{"compound": "H2TeO4", "space_group": "P212121", "system": "-2.25% biaxial strain in the (001) plane, other dimensions held", "method": "rev-vdW-DF2", "energy difference ΔE with respect to the unstrained lattice [meV atom⁻¹]": 3.345, "average in-plane stress (tensile positive) [GPa]": -1.581}